{"compound": "ZrCo3B2", "space_group": "P6/mmm", "method": "DFT-r2SCAN", "mass per unit volume [g cm⁻³]": 7.90, "decomposition energy (negative if stable) [meV per atom]": 57, "E_coh per atom [eV atom⁻¹]": 5.85, "DOS at the Fermi level [per eV per atom]": 0.49}